compound & space group & case & theory & remark & result \\
\hline
GdPt2Si2 & P4/nmm & - & r2SCAN & - & density of states N(E) averaged over approximately E_F ± 0.2 eV 0.448 states/eV per atom; spin polarisation near the Fermi level -0.32 %; highest spin magnetic moment among all atomic sites 6.818 Bohr magnetons \\
Ca2Cu3 & - & (10-10)-oriented slab, thickness ≈ 11 Å, Sr substituted for the outermost Ca & HISS & doubtful & density of states N(E) averaged over approximately E_F ± 0.2 eV 0.487 states/eV per atom \\
CeCuOTe & P4/nmm & - & optPBE-vdW & - & density of states N(E) averaged over approximately E_F ± 0.2 eV 1.492 states/eV per atom; spin polarisation near the Fermi level 99.48 %; highest spin magnetic moment among all atomic sites 0.918 Bohr magnetons \\
BaFe2Si2(100) surface & I4/mmm & t_film = 8.1 Å & HSE12 & - & density of states N(E) averaged over approximately E_F ± 0.2 eV 0.238 states/eV per atom; spin polarisation near the Fermi level 95.18 %; highest spin magnetic moment among all atomic sites 2.919 Bohr magnetons \\
Sc2CoGa & - & (110) film, about 9 Å thick, with Ru for the outermost Ga & r2SCAN & - & density of states N(E) averaged over approximately E_F ± 0.2 eV 0.784 states/eV per atom; spin polarisation near the Fermi level -33.44 % \\
Au2CuIn(100) surface & I4/mmm & t_film = 4.2 Å & PBEsol & - & density of states N(E) averaged over approximately E_F ± 0.2 eV 0.400 states/eV per atom \\
Au5Cu4Ge & P4/mmm & (101) surface, 9.2 Å film & HSE06 & doubtful & density of states N(E) averaged over approximately E_F ± 0.2 eV 0.273 states/eV per atom \\
Ga & Cmcm & (010) surface, 16.0 Å film & HSE06 & - & density of states N(E) averaged over approximately E_F ± 0.2 eV 0.311 states/eV per atom \\
CaYCu2Ge2(11-20) surface & P-3m1 & t_film = 6.3 Å & PBEsol & - & density of states N(E) averaged over approximately E_F ± 0.2 eV 0.667 states/eV per atom \\
PuOF & P4/nmm & (100) surface, 7.8 Å film & PBEsol+SOC & doubtful & density of states N(E) averaged over approximately E_F ± 0.2 eV 1.570 states/eV per atom \\
WIr & - & (110)-oriented slab, thickness ≈ 8 Å, Pt substituted for the outermost Ir & r2SCAN & - & density of states N(E) averaged over approximately E_F ± 0.2 eV 0.702 states/eV per atom \\
YRhPdZn & F-43m & - & r²SCAN+D3(BJ)-ATM & - & density of states N(E) averaged over approximately E_F ± 0.2 eV 0.502 states/eV per atom; ⟨v_F⟩ 4.411 10⁵ m/s \\
Sc6Zr2Ag & - & (10-10)-oriented slab, about 15 Å thick, orientation given in the ordered crystal's axes, with hafnium in place of the outermost scandium & r2SCAN & - & density of states N(E) averaged over approximately E_F ± 0.2 eV 1.420 states/eV per atom \\
Au4GaSnSb2 & I4/mmm & (100) surface, 11.2 Å film & HSE06 & - & density of states N(E) averaged over approximately E_F ± 0.2 eV 0.369 states/eV per atom \\
PtAl & - & (110)-oriented slab, roughly 9 angstroms thick & optB88-vdW & - & density of states N(E) averaged over approximately E_F ± 0.2 eV 0.391 states/eV per atom \\
MnFe4Ni5(101) surface & P4/m & t_film = 8.9 Å & BLYP & - & density of states N(E) averaged over approximately E_F ± 0.2 eV 0.891 states/eV per atom; spin polarisation near the Fermi level -64.30 %; highest spin magnetic moment among all atomic sites 3.504 Bohr magnetons \\